DFT results

A 2D slab of ReSSe was studied in PBE+SOC (remark: doubtful), where its work function φ equals 4.29 eV. A 2D slab of TaS2 (fixed TaSe2 cell) was studied in PBE, where its work function φ equals 5.09 eV. A 2D slab of ZrTe2 (strained +3% along both in-plane axes) was studied in PBEsol, where its work function φ equals 4.98 eV. A sheet of GeGaSbTe4 was studied in PBE (remark: doubtful), where its work function φ equals 4.46 eV. Within PBEsol, a 2D slab of TiVO4 (strained +1.6% along both in-plane axes) is found to have a work function φ of 6.19 eV. Within PBE, a 2D slab of NbTe2 is found to have a work function φ of 4.99 eV. A 2D slab of TaSe2 was studied in PBE, where its work function φ equals 5.39 eV. Within PW91, a sheet of Ca2FeO3Cl (-1% biaxial strain in its plane) is found to have a work function φ of 4.70 eV.